DFT results

wurtzite AlN, pair made of a Hf atom occupying an Al lattice site and a Ti atom occupying an Al lattice site (Hf_Al–Ti_Al), charge 0, spin 1, about C1 symmetry, nucleus: Al with 4 N at 1.87 to 1.90 Å, 5.32 Å from the atom with the most spin by PBEsol on HSE06 geometries (remark: the isotropic part lacks core polarization) -> isotropic ²⁷Al hyperfine coupling a 13.5 MHz, axial ²⁷Al hyperfine coupling b (A∥ = a + 2b) 0.70 MHz